Computed values

When a ZrCoNiSi2(100) slab [I-4m2, tetragonal] (film thickness 3.7 Å) is calculated with MACE-MPA-0 (machine-learned potential), the surface energy is 2.1 J/m2.

We ran revPBE on the (110) surface of rock-salt CaTe [Fm-3m] (20.0 Å film) (remark: doubtful: it includes the strain energy of another functional's geometry) and found that its surface energy is 0.5 J/m2.

We ran DFT (PBE) on a Ni2Al5(11-20) slab [R-3m, rhombohedral] (film thickness 5.7 Å) and found that its surface energy is 1.3 J/m2.

When the (010) surface of WMo2C3 [Cm] (5.8 Å film) is calculated with PET-OMat-S (machine-learned potential), the surface energy is 3.5 J/m2.

When the (110) surface of rock-salt YSb [Fm-3m] (10.8 Å film) is calculated with DFT (PBEsol), the surface energy is 1.2 J/m2.

We ran DFT (PBE) on the (110) surface of NbMo [I41/amd] (4.5 Å film) (remark: doubtful: it includes the strain energy of another functional's geometry) and found that its surface energy is 2.7 J/m2.

We ran PET-OMat-S (machine-learned potential) on a CoCuAl2(100) slab [Pmn2_1, orthorhombic] (film thickness 4.1 Å) and found that its surface energy is 1.4 J/m2.

When the (001) surface of LaNiSi2 [Cmcm] (8.2 Å film) is calculated with DFT-LDA (remark: doubtful: it includes the strain energy of another functional's geometry), the surface energy is 1.6 J/m2.

When the (001) surface of ScZn2 [I41/amd] (11.8 Å film) is calculated with DFT-LDA (remark: doubtful: it includes the strain energy of another functional's geometry), the surface energy is 1.2 J/m2.

We ran DFT (PBE) on a HfTi2N3(10-10) slab [P-3m1, trigonal] (film thickness 10.7 Å) and found that its surface energy is 2.5 J/m2.

When the (100) surface of Cu2Sb-type MnAlGe [P4/nmm] (5.8 Å film) is calculated with MACE-MPA-0 (machine-learned potential), the surface energy is 1.4 J/m2.

When a TiMoC(11-20) slab [P3m1, trigonal] (film thickness 7.5 Å) is calculated with DFT (PBE) (remark: doubtful: it includes the strain energy of another functional's geometry), the surface energy is 3.1 J/m2.